Compound & Space group & Functional & Result \\
\hline
Tl2InCl5 & C2/c & r2SCAN+rVV10 & mean Bader basin volume (Tl) 31.3 Å³; mean Bader basin volume (In) 13.7 Å³; mean Bader basin volume (Cl) 29.6 Å³ \\
CuNbSe$_{2}$ & #11 & DFT-r2SCAN & mean Bader basin volume (Cu) 13.1 Å³; mean Bader basin volume (Nb) 14.5 Å³; mean Bader basin volume (Se) 24.0 Å³ \\
LiCa2Al & Fm-3m & DFT-r2SCAN & mean Bader basin volume (Li) 4.8 Å³; mean Bader basin volume (Ca) 17.7 Å³; mean Bader basin volume (Al) 70.4 Å³ \\
RbTl2CuCl5 & I422 & r2SCAN+U+rVV10 & mean Bader basin volume (Rb) 27.6 Å³; mean Bader basin volume (Tl) 28.3 Å³; mean Bader basin volume (Cu) 13.0 Å³; mean Bader basin volume (Cl) 30.1 Å³ \\